First-principles data

formula & case & functional & remark & TS energy referenced to the separated reactants, neutral dangling bond and gas-phase H$_2$ [eV] \\
\hline
a Si dangling bond (backed by two Si and one Ge) near the interface of nitrided SiO2 on Si0.75Ge0.25(110) strained to Si & 0.6 Å into the Si0.75Ge0.25 from interface 1, total charge 0, reaction: Si• + H2 → Si-H + H & HSE06 & one path at one site in one model; the released atom ends up bonded, not free; an end point may not be fully relaxed; more than one step, with one saddle converged; this method missed its lab check & 1.26 \\
•N≡Ga2Al center near the Si$_3$N$_4$ interface with polar Al$_{0.25}$Ga$_{0.75}$N surfaces & 1.0 Å into the Al0.25Ga0.75N from interface 2, the N face, (000-1), of Al0.25Ga0.75N against Si3N4, total charge 0, reaction: N• + H2 → N-H + H & r2SCAN+rVV10 & one path at one site in one model; the bonds that change differ from those named; the released atom ends up bonded, not free; an end point may not be fully relaxed; more than one step, with one saddle converged; not checked against measurements & 0.72 \\